DFT results

Calculations on W segregated at the Σ5 (210)[001] symmetric tilt grain boundary in fcc Ir (Ir-site substitution at the loosest site, GB area per solute 0.83 nm²) with r2SCAN (remark: this method missed its lab check) yield a dopant or impurity segregation energy, bulk Ir substitutional site as zero (negative if trapped) of 0.36 eV.